Calculated properties

## amorphous SiO<sub>2</sub> (4.1 OH/nm²) after the reaction O-H* + Ru(PhEt)(Et-chd) → O-Ru(PhEt)(Et-chd·H)*, reaction Ru(PhEt)(Et-chd·H)* + H2 → RuH(PhEt)(Et-chd·H)* + H* (with that H on an atom that held the fragment), 1.45 nm² cell, gas at 10 Pa
transition-state theory on ωB97M-V//r2SCAN+rVV10 results
remark: not checked against measurements; a lower path may exist; one patch of a glass that a learned potential made; other bonds change too; the precursor's own reaction is doubtful; the saddle may be that of another motion; the slab has a lower form; with estimated vibrations
log10 k<sub>fwd</sub> (k<sub>fwd</sub> in s⁻¹, adsorbed reactant) at 250 °C: 5.5